Simulation summary

We ran DFT-PBEsol on HfCr3N4 [Cmmm] and found that its calculated energy gap is 0.00 eV.
We ran DFT (LDA) on Zn2SSe [R3m, #160] and found that its calculated energy gap is 1.47 eV.